Compound, Space group, Case, Method, Mean outward NN displacement Δr around the defect [Å], max. displacement of host atoms [Å]
CaMg4Sn3, P4/mmm, "neutral Mg vacancy, 32-atom cell", DFT (r2SCAN), -0.100, 0.215
Y3CuO, Cmcm, "neutral O vacancy, 30-atom cell", DFT (r2SCAN), 0.071, 0.098